At the r²SCAN+rVV10 level, ordered Hf$_{0.5}$Ti$_{0.5}$S$_2$ [#10] shows a density of states effective mass of holes of 2.7 mₑ, a VB effective density of states at 300 K of 1.1e+20 per cm³ and a splitting of the top two valence bands of 0.00 eV.

At the r²SCAN+rVV10 level, BiCl$_2$F [#71] shows a density of states effective mass of holes of 3.5 mₑ, a VB effective density of states at 300 K of 1.6e+20 per cm³ and a splitting of the top two valence bands of 1.05 eV.

At the r²SCAN+rVV10 level, Hg3SbAsS3 [P21/c] shows a density of states effective mass of holes of 1.3 mₑ, a VB effective density of states at 300 K of 3.6e+19 per cm³ and a splitting of the top two valence bands of 0.00 eV.

According to r²SCAN+rVV10, C$_4$H$_{12}$F$_{10}$N$_2$Th$_2$ [#14] has a density of states effective mass of holes of 9.8 mₑ, a VB effective density of states at 300 K of 7.7e+20 per cm³ and a splitting of the top two valence bands of 0.00 eV.

According to r²SCAN+rVV10, LaPrI6 [Amm2] has a density of states effective mass of holes of 1.1 mₑ, a VB effective density of states at 300 K of 2.9e+19 per cm³ and a splitting of the top two valence bands of 0.30 eV.

According to r²SCAN+U+rVV10, MnGaICl$_4$ [#12] has a density of states effective mass of holes of 5.8 mₑ, a VB effective density of states at 300 K of 3.5e+20 per cm³ and a splitting between the top valence band and the next same-spin band of 0.11 eV.

According to r²SCAN+U+rVV10, VOI [#59] has a density of states effective mass of holes of 3.1 mₑ, a VB effective density of states at 300 K of 1.4e+20 per cm³ and a splitting between the top valence band and the next same-spin band of 0.00 eV.

According to r²SCAN+rVV10, C$_2$H$_8$NNaO$_6$P$_2$ [#2] has a density of states effective mass of holes of 4.6 mₑ, a VB effective density of states at 300 K of 2.5e+20 per cm³ and a splitting of the top two valence bands of 0.04 eV.

At the r²SCAN+rVV10 level, AgSe$_2$Cl [#14] shows a density of states effective mass of holes of 4.5 mₑ, a VB effective density of states at 300 K of 2.4e+20 per cm³ and a splitting of the top two valence bands of 0.00 eV.

At the r²SCAN+rVV10 level, Ni(IO3)2·2H2O [Pbca] shows a density of states effective mass of holes of 9.0 mₑ, a VB effective density of states at 300 K of 6.8e+20 per cm³ and a splitting between the top valence band and the next same-spin band of 0.00 eV.

At the r²SCAN+rVV10 level, C$_4$H$_8$BF$_4$LiO [#14] shows a density of states effective mass of holes of 13 mₑ, a VB effective density of states at 300 K of 1.2e+21 per cm³ and a splitting of the top two valence bands of 0.00 eV.

According to r²SCAN+rVV10, alpha-MoO$_3$ [#62] has a density of states effective mass of holes of 3.9 mₑ, a VB effective density of states at 300 K of 1.9e+20 per cm³ and a splitting of the top two valence bands of 0.00 eV.

At the r²SCAN+rVV10 level, PtSeS [C2/m] shows a density of states effective mass of holes of 4.6 mₑ, a VB effective density of states at 300 K of 2.4e+20 per cm³ and a splitting of the top two valence bands of 0.31 eV.

At the r²SCAN+rVV10 level, Al$_2$SeS$_2$ [#12] shows a density of states effective mass of holes of 1.9 mₑ, a VB effective density of states at 300 K of 6.3e+19 per cm³ and a splitting of the top two valence bands of 0.40 eV.

At the r²SCAN+rVV10 level, CuNBr [P21/c] shows a density of states effective mass of holes of 4.1 mₑ, a VB effective density of states at 300 K of 2.1e+20 per cm³ and a splitting of the top two valence bands of 0.17 eV.

At the r²SCAN+rVV10 level, InSiS$_3$ [#12] shows a density of states effective mass of holes of 4.8 mₑ, a VB effective density of states at 300 K of 2.6e+20 per cm³ and a splitting of the top two valence bands of 0.13 eV.

At the r²SCAN+rVV10 level, C$_{26}$H$_{32}$Cd$_2$N$_6$O$_{12}$ [#2] shows a density of states effective mass of holes of 11 mₑ, a VB effective density of states at 300 K of 8.8e+20 per cm³ and a splitting of the top two valence bands of 0.05 eV.

At the r²SCAN+rVV10 level, Na$_4$GeSe$_4$·14H$_2$O [#5] shows a density of states effective mass of holes of 17 mₑ, a VB effective density of states at 300 K of 1.8e+21 per cm³ and a splitting of the top two valence bands of 0.01 eV.

According to r²SCAN+rVV10, C$_5$H$_4$MgN$_2$O$_5$ [#4] has a density of states effective mass of holes of 9.9 mₑ, a VB effective density of states at 300 K of 7.8e+20 per cm³ and a splitting of the top two valence bands of 0.01 eV.

According to r²SCAN+rVV10, PTeS$_3$ [#14] has a density of states effective mass of holes of 4.7 mₑ, a VB effective density of states at 300 K of 2.5e+20 per cm³ and a splitting of the top two valence bands of 0.00 eV.

According to r²SCAN+rVV10, KNb$_2$Cl$_{11}$ [#2] has a density of states effective mass of holes of 4.2 mₑ, a VB effective density of states at 300 K of 2.2e+20 per cm³ and a splitting of the top two valence bands of 0.03 eV.

According to r²SCAN+rVV10, SrBiBSe$_4$ [#12] has a density of states effective mass of holes of 0.78 mₑ, a VB effective density of states at 300 K of 1.7e+19 per cm³ and a splitting of the top two valence bands of 0.54 eV.

According to r²SCAN+rVV10, AuZrF$_6$ [#2] has a density of states effective mass of holes of 20 mₑ, a VB effective density of states at 300 K of 2.2e+21 per cm³ and a splitting between the top valence band and the next same-spin band of 0.24 eV.

According to r²SCAN+rVV10, SiTe [Cm] has a density of states effective mass of holes of 1.6 mₑ, a VB effective density of states at 300 K of 5.2e+19 per cm³ and a splitting of the top two valence bands of 0.55 eV.